{"compound": "α-cristobalite SiO2(101) with 4.9 single silanols per nm²", "system": "reaction O-Zr(NMe2)3* + NH3 → O-Zr(NH2)(NMe2)2* + HNMe2 (co-reactant's ligand exchange; following O-H* + Zr(NMe2)4 → O-Zr(NMe2)3* + HNMe2; the grafted Zr is bonded to one O and one OH of the surface), 1.63 nm² cell", "method": "transition-state theory on HSE06-D3(BJ)//r2SCAN+rVV10", "remark": "r2SCAN+rVV10 missed its lab check on barriers; a barrierless path may exist; a lower path may exist", "log10 k (s⁻¹) for barrier crossing from the adsorbed state, 300 °C": 2.9, "log10 k (s⁻¹) for barrier crossing from the adsorbed state, 400 °C": 4.3}
{"compound": "amorphous In-Ga-Zn oxide (In:Ga:Zn = 10:1:1)", "system": "In atom (with a share of the trapped electrons; neighbours O at 2.05, 2.10, 2.16 and 2.28 Å; nearest metal In at 2.77 Å; 5.5 Å from the defect) at interstitial H (charge -1; as a hydroxyl; nearest metals In at 2.5 Å, In at 2.6 Å, In at 2.8 Å, In at 2.8 Å and Zn at 3.4 Å)", "method": "HSE06 ΔSCF on r2SCAN geometries", "remark": "not checked against measurements; a learned potential made the glass; it may ionize in a larger cell; metals trap two of the electrons, and in HSE06 such forms are almost never as stable as charge +1; without the cell's charged background, about 0.2 eV higher per unit of positive charge", "ΔBE(In 3d) relative to the In mean in the defect-free film [eV]": -1.05}
{"compound": "α-Al2O3", "space_group": "R-3c", "system": "P on O's site, net spin 0 μB at charge +1 and 1 μB at charge 0", "method": "HISS + one-dimensional multiphonon theory with HSE06 coupling", "remark": "a lower electronic state was found; one vibration describes it poorly; other routes probably dominate; such values missed their lab check badly, and real capture can be far faster", "σn(T = 300 K) for direct multiphonon capture of an electron at a defect of charge +1 [cm²]": 7.8e-18}
{"compound": "reaction 3 Al(CH3CH(CH2)CH3)3(g) + TaCp(CO)4(g) → Al3Ta(s) + CpH(g) + 4 CH3CH(CH3)CH3(g) + 5 CH3C(CH2)CH3(g) + 4 CO(g)", "method": "optB88-vdW//rev-vdW-DF2", "remark": "this method missed its lab check, putting depositions too far uphill", "electronic contribution to the reaction energy [eV]": 3.92, "ΔG at 200 °C with each gas at 1 bar [eV]": -3.64, "ΔG at 300 °C with each gas at 1 bar [eV]": -5.11, "ΔG at 400 °C with each gas at 1 bar [eV]": -6.55}
{"compound": "one Cu atom on free-standing monolayer 1H-MoS2 with two S vacancies, one in each face and as close as they can be, at 6% biaxial tension", "system": "where it lands, in a periodic sheet of 79 atoms", "method": "r2SCAN+rVV10", "highest occupied level relative to vacuum on the atom side [eV]": -5.69, "energy of the lowest unoccupied state referenced to the atom-side vacuum level [eV]": -5.31}
{"compound": "tungsten at the (10-13)[1-210] symmetric tilt grain boundary in hcp ruthenium", "system": "Γ = 1/0.67 atoms/nm²", "method": "RPBE", "remark": "only its sign in r2SCAN was checked against measurements", "Rice-Wang ΔW_sep per solute, most favorable free-surface site on either side of the fracture (< 0 embrittling) [eV]": 0.02}
{"compound": "bimolecular gas-phase exchange MoO2Cl2 + SiH2I2 → MoO2ClI + SiH2ClI", "method": "transition-state theory with Eckart tunneling on ωB97M-V//ωB97X-D3(BJ)", "remark": "not checked against measurements", "log10 of the bimolecular rate constant in cm³/(molecule·s) at 100 °C (high-pressure limit)": -28.9, "log10 of the bimolecular rate constant in cm³/(molecule·s) at 200 °C (high-pressure limit)": -26.0, "log10 of the bimolecular rate constant in cm³/(molecule·s) at 300 °C (high-pressure limit)": -24.1, "log10 of the bimolecular rate constant in cm³/(molecule·s) at 400 °C (high-pressure limit)": -22.8}
{"compound": "Ta4N3", "space_group": "I4/mmm, no. 139", "system": "Cu_Ta, ordered alloy, ground-state site among the inequivalent ones", "method": "PBEsol on r2SCAN geometries", "remark": "not checked against measurements", "E_sol(Cu), μ_Cu = E_bulk(Cu), μ_Ta = E_bulk(Ta) [eV]": 2.03}
{"compound": "Ge", "space_group": "Fd-3m, no. 227", "system": "interstitial He at the coherent twin boundary on (111), in the q = 0 charge state", "method": "r2SCAN (VASP)", "remark": "not checked against measurements", "segregation energy at the lowest-energy site in the fault (negative = bound) [eV]": -0.284}
{"compound": "LuNi4As2", "space_group": "P4_2/mnm, no. 136", "system": "r2SCAN lattice parameters and atomic positions", "method": "HSE06", "(ρ₀λ)_a, constant mean free path [×10⁻¹⁶ Ω m²]": 16.9, "resistivity–mean free path product for transport along c, constant-λ approximation [×10⁻¹⁶ Ω m²]": 14.1, "product of bulk resistivity and electron mean free path ρ0λ (constant λ, conductivity averaged over directions) [×10⁻¹⁶ Ω m²]": 15.8}
{"compound": "gaseous Hf(OH)4", "system": "name: tetrahydroxohafnium", "method": "r2SCAN-D4//ωB97X-D3(BJ)", "remark": "not checked against measurements", "vertical ionization energy [eV]": 10.05, "IE_ad [eV]": 10.09}
{"compound": "TiB2", "space_group": "P6/mmm, no. 191", "system": "Ru_i diffusion", "method": "RPBE on r2SCAN geometries", "remark": "not checked against measurements", "migration energy in the (001) plane [eV]": 0.32, "barrier to long-range 3D migration [eV]": 1.81}
{"compound": "monoclinic Ga2O3", "system": "Sb_Ga, charge 0, on the Ga site with 6 O at 1.94 to 2.07 Å, atom: Sb with 6 O at 2.12 to 2.37 Å, part of the defect", "method": "PBEsol ΔSCF on r2SCAN geometries", "remark": "such values missed their lab check, which had only other elements", "Sb 3d core-level binding energy shift relative to substitutional Sb on the Ga site in charge state +2 [eV]": -2.35}
{"compound": "amorphous TiB2 with one Ti atom replaced by Ru", "system": "site average", "method": "r2SCAN", "remark": "a learned potential made the glass", "q_Bader(Ru) [e]": -0.14, "Bader volume of Ru [Å³]": 15.3, "μ(Ru) [Bohr magnetons]": 0.0, "nearest-neighbor distance of Ru [Å]": 2.18}
{"compound": "single Sb-for-Ni substitution 3.8 Å under the terminating Si plane of NiSi2(111)", "method": "RPBE on rescaled rev-vdW-DF2 geometries", "remark": "the same calculation in rev-vdW-DF2 missed its lab check on pure metals; metastable, as a structure with a displaced host atom lies lower", "energy to replace one nickel atom with antimony, referred to gaseous SbH3 less 3/2 H2 and to ferromagnetic solid nickel [eV]": 4.03}
{"compound": "He–Cr pair (neutral atoms, isolated)", "system": "lowest potential curve found, separated-atom asymptote set to zero", "method": "scalar-relativistic CCSD(T)", "remark": "not checked against measurements", "E_int at R = 0.7 Å [eV]": 47.27, "E_int at R = 0.8 Å [eV]": 30.46, "E_int at R = 0.9 Å [eV]": 19.53, "E_int at R = 1 Å [eV]": 12.47, "E_int at R = 1.1 Å [eV]": 7.978, "E_int at R = 1.2 Å [eV]": 5.177}